When gaseous LuF3 (name: lutetium trifluoride) is calculated with ωB97M-V//ωB97X-D3(BJ), the F 2p character of the vertically ionized orbital is 92 %, the Lu 4f character of the vertically ionized orbital is 7 % and the r_rms (ionized orbital, vertical ionization) is 2.0 Å.
We ran ωB97M-V//ωB97X-D3(BJ) on gaseous SnF4 (name: tin tetrafluoride) and found that its F 2p character of the vertically ionized orbital is 98 % and its r_rms (ionized orbital, vertical ionization) is 1.9 Å.